According to r2SCAN, (111) cleavage through a layer of interstitial H in Ir in No. 225 (7.82 H per nm² or 1 per 2 primitive cells of the plane, neutral cell, cut between atomic planes 2.22 Å apart) has an unrelaxed separation energy at an opening displacement of 0.25 Å of 0.451 J m-2, an unrelaxed separation energy at an opening displacement of 0.39 Å of 0.868 J m-2, an unrelaxed separation energy at an opening displacement of 0.45 Å of 1.050 J m-2, an unrelaxed separation energy at an opening displacement of 0.65 Å of 1.615 J m-2, an unrelaxed separation energy at an opening displacement of 0.9 Å of 2.170 J m-2 and an unrelaxed separation energy at an opening displacement of 1.4 Å of 2.824 J m-2.

According to r2SCAN, cleavage on the (10-14) plane of SiC in P63mc (4H polytype, cut between atomic planes 0.16 Å apart, with Si outermost on one side and C on the other) has an unrelaxed separation energy at an opening displacement of 0.15 Å of 0.279 J m-2, an unrelaxed separation energy at an opening displacement of 0.3 Å of 0.982 J m-2, an unrelaxed separation energy at an opening displacement of 0.45 Å of 1.939 J m-2, an unrelaxed separation energy at an opening displacement of 0.6 Å of 3.023 J m-2, an unrelaxed separation energy at an opening displacement of 0.68 Å of 3.619 J m-2 and an unrelaxed separation energy at an opening displacement of 0.8 Å of 4.506 J m-2.

At the r2SCAN level, (10-10) cleavage with P replacing N atoms at the fracture plane in TaN in No. 187 (WC-type structure, 2.95 P per nm² or 1 per 4 primitive cells of the plane, neutral cell, cut between atomic planes 1.70 Å apart, with N outermost on one side and Ta on the other) (remark: r2SCAN probably overstates the clean faces' magnetism; the guest affects this cut only indirectly) shows an unrelaxed separation energy at an opening displacement of 0.25 Å of 0.702 J m-2, an unrelaxed separation energy at an opening displacement of 0.45 Å of 1.809 J m-2, an unrelaxed separation energy at an opening displacement of 0.51 Å of 2.166 J m-2, an unrelaxed separation energy at an opening displacement of 0.65 Å of 2.989 J m-2, an unrelaxed separation energy at an opening displacement of 0.9 Å of 4.274 J m-2 and an unrelaxed separation energy at an opening displacement of 1.4 Å of 5.730 J m-2.

According to r2SCAN, cleavage fracture on (311) planes in Ru in No. 225 (cut between atomic planes 1.14 Å apart) (remark: r2SCAN probably overstates the clean faces' magnetism) has an unrelaxed separation energy at an opening displacement of 0.15 Å of 0.170 J m-2, an unrelaxed separation energy at an opening displacement of 0.3 Å of 0.584 J m-2, an unrelaxed separation energy at an opening displacement of 0.45 Å of 1.124 J m-2, an unrelaxed separation energy at an opening displacement of 0.6 Å of 1.711 J m-2, an unrelaxed separation energy at an opening displacement of 0.8 Å of 2.492 J m-2 and an unrelaxed separation energy at an opening displacement of 1.05 Å of 3.389 J m-2.

At the r2SCAN level, (100) cleavage with Au replacing Mo atoms at the fracture plane in Mo in No. 229 (2.52 Au per nm² or 1 per 4 primitive cells of the plane, neutral cell, cut between atomic planes 1.58 Å apart) (remark: r2SCAN probably overstates the clean faces' magnetism) shows a rigid separation energy in the large-separation limit of 6.407 J m-2.

According to r2SCAN, cleavage fracture on (100) planes in TiSi2 in No. 63 (C49 structure, axes a < c < b, a cut that shares one atomic plane's atoms between the two sides, with 1 Ti and 1 Si per cell outermost on one side and 1 Ti and 3 Si per cell on the other) (remark: r2SCAN probably overstates the clean faces' magnetism; this cut was chosen for its relaxed work, and a flat one may break fewer bonds) has an unrelaxed separation energy at an opening displacement of 1.4 Å of 3.185 J m-2, an unrelaxed separation energy at an opening displacement of 1.9 Å of 3.770 J m-2, an unrelaxed separation energy at an opening displacement of 2.6 Å of 4.141 J m-2, an unrelaxed separation energy at an opening displacement of 3.6 Å of 4.388 J m-2 and a rigid separation energy in the large-separation limit of 4.508 J m-2.

According to r2SCAN, cleavage fracture on (001) planes in Ti2N in No. 136 (anti-rutile-type structure, cut between atomic planes 1.51 Å apart, with Ti and N outermost on both sides) (remark: r2SCAN probably overstates the clean faces' magnetism) has an unrelaxed separation energy at an opening displacement of 0.15 Å of 0.196 J m-2, an unrelaxed separation energy at an opening displacement of 0.3 Å of 0.675 J m-2, an unrelaxed separation energy at an opening displacement of 0.45 Å of 1.306 J m-2, an unrelaxed separation energy at an opening displacement of 0.6 Å of 1.998 J m-2, an unrelaxed separation energy at an opening displacement of 0.8 Å of 2.914 J m-2 and an unrelaxed separation energy at an opening displacement of 1.05 Å of 3.920 J m-2.

According to r2SCAN, cleavage fracture on (311) planes in RuAl in No. 221 (cut between atomic planes 0.45 Å apart, with Ru outermost on one side and Al on the other) (remark: r2SCAN probably overstates the clean faces' magnetism) has an unrelaxed separation energy at an opening displacement of 0.15 Å of 0.147 J m-2, an unrelaxed separation energy at an opening displacement of 0.3 Å of 0.508 J m-2, an unrelaxed separation energy at an opening displacement of 0.45 Å of 0.990 J m-2, an unrelaxed separation energy at an opening displacement of 0.6 Å of 1.525 J m-2, an unrelaxed separation energy at an opening displacement of 0.8 Å of 2.238 J m-2 and an unrelaxed separation energy at an opening displacement of 1.05 Å of 3.049 J m-2.

According to r2SCAN, cleavage through a sheet of F on Si sites in the (001) plane of MoSi2 in I4/mmm (C11b structure, 2.44 F per nm² or 1 per 4 primitive cells of the plane, neutral cell, cut between atomic planes 1.33 Å apart, with Si outermost on both sides) has an unrelaxed separation energy at an opening displacement of 2.2 Å of 3.842 J m-2 and a rigid separation energy in the large-separation limit of 4.153 J m-2.

According to r2SCAN, cleavage fracture on (10-11) planes in LiTaO3 in No. 161 (LiNbO3-type structure, a corrugated cut whose sides interlock by 0.60 Å, with O outermost on both sides) (remark: this cut was chosen for its relaxed work, and a flat one may break fewer bonds) has an unrelaxed separation energy at an opening displacement of 0.15 Å of 0.133 J m-2, an unrelaxed separation energy at an opening displacement of 0.3 Å of 0.467 J m-2, an unrelaxed separation energy at an opening displacement of 0.45 Å of 0.922 J m-2, an unrelaxed separation energy at an opening displacement of 0.6 Å of 1.436 J m-2, an unrelaxed separation energy at an opening displacement of 0.66 Å of 1.648 J m-2 and an unrelaxed separation energy at an opening displacement of 0.8 Å of 2.139 J m-2.

According to r2SCAN, cleavage fracture on (10-10) planes in Os in No. 194 (cut between atomic planes 1.58 Å apart) (remark: r2SCAN probably overstates the clean faces' magnetism) has an unrelaxed separation energy at an opening displacement of 1.05 Å of 4.662 J m-2, an unrelaxed separation energy at an opening displacement of 1.4 Å of 5.848 J m-2, an unrelaxed separation energy at an opening displacement of 1.9 Å of 6.818 J m-2, an unrelaxed separation energy at an opening displacement of 2.6 Å of 7.367 J m-2, an unrelaxed separation energy at an opening displacement of 3.6 Å of 7.600 J m-2 and a rigid separation energy in the large-separation limit of 7.670 J m-2.

According to r2SCAN, cleavage through a sheet of Ni on Co sites in the (111) plane of CoSi2 in Fm-3m (fluorite-type structure, 2.05 Ni per nm² or 1 per 4 primitive cells of the plane, neutral cell, cut between atomic planes 1.53 Å apart, with Si outermost on both sides) has an unrelaxed separation energy at an opening displacement of 0.25 Å of 0.410 J m-2, an unrelaxed separation energy at an opening displacement of 0.45 Å of 0.997 J m-2, an unrelaxed separation energy at an opening displacement of 0.65 Å of 1.575 J m-2, an unrelaxed separation energy at an opening displacement of 0.9 Å of 2.188 J m-2, an unrelaxed separation energy at an opening displacement of 1.4 Å of 2.933 J m-2 and an unrelaxed separation energy at an opening displacement of 2.2 Å of 3.244 J m-2.

At the r2SCAN level, cleavage on the (101) plane of IrO2 in P42/mnm (rutile-type structure, cut between atomic planes 0.99 Å apart, with O outermost on both sides) shows an unrelaxed separation energy at an opening displacement of 0.15 Å of 0.288 J m-2, an unrelaxed separation energy at an opening displacement of 0.3 Å of 0.902 J m-2, an unrelaxed separation energy at an opening displacement of 0.38 Å of 1.273 J m-2, an unrelaxed separation energy at an opening displacement of 0.45 Å of 1.598 J m-2, an unrelaxed separation energy at an opening displacement of 0.6 Å of 2.252 J m-2 and an unrelaxed separation energy at an opening displacement of 0.8 Å of 2.971 J m-2.